First-principles data

Task: estimate the r2SCAN+rVV10 result for the etch step (*N)2(*NH)SiCl + HCl(g) + H2O(g) → (*N)(*NH)SiCl2 + *NH + H2O(g) (HCl breaking the Si-N back bond (to *N), with H2O as the proton's relay) on β-Si3N4(0001) with 6.0 NH2 and 6.0 NH per nm² (1.50 nm² cell) (remark: this method missed its lab check on barriers; a higher saddle may lie on the way; a proton is already shared or passed in the adsorbed state).
Answer: activation barrier (from the adsorbed state) 3.21 eV